At the PBEsol level, Ga3AlAs3Sb in P3m1 (+1.2% biaxial strain in the (10-10) plane) shows a volume of 24.7 Å³ per atom.